DFT results

Compound	Space group	System	Functional	Result
MgScCu<sub>2</sub>Ag<sub>2</sub>	Imm2	-	LDA	density of states within about 0.4 eV of the Fermi energy 0.538 states/eV per atom
Co<sub>2</sub>PtNiAlSi	I2<sub>1</sub>2<sub>1</sub>2<sub>1</sub>	-1% (100) biaxial strain	GGA-PBEsol	density of states within about 0.4 eV of the Fermi energy 0.981 states/eV per atom; strain energy 2.172 meV per atom; mean in-plane stress σ<sub>∥</sub> (positive = tensile) -2.650 GPa